Computed values

DFT-PBEsol predicts that Hf segregated to the coincidence interface between Mo(110) and TiN(001) (one solute atom per 0.84 nm², matched at 12:10 surface cells, rotated by 26.2°, TiN strained by -1.9% and -4.1%) (remark: the same calculation in r2SCAN missed its lab check; an idealized interface, with no sites tried inside the TiN; the fracture surfaces are metastable) has a Rice-Wang change in cleavage work per impurity atom (negative when embrittling), impurity left on the Mo side of the cleaved interface of -0.34 eV.